First-principles data

Q: What does r2SCAN's bands fitted to HSE06's (with spin-orbit coupling) give for AlCd2CuTe4 [I-42m]?
A: The band gap of the bands used, in HSE06 with spin-orbit coupling is 1.79 eV.

Q: What does r2SCAN's bands fitted to HSE06's (with spin-orbit coupling) give for Ga4GeSb2Te [I-42m]?
A: The band gap of the bands used, in HSE06 with spin-orbit coupling is 0.67 eV.

Q: What does r2SCAN's bands fitted to HSE06's (with spin-orbit coupling) give for ordered Mg0.5Hg0.25Cd0.25S [I-42m]?
A: The band gap of the bands used, in HSE06 with spin-orbit coupling is 2.58 eV.

Task: estimate the r2SCAN's bands fitted to HSE06's (with spin-orbit coupling) result for ordered CuIn0.5Ga0.5O2 [P-3m1].
Answer: band gap of the bands used, in HSE06 with spin-orbit coupling 1.86 eV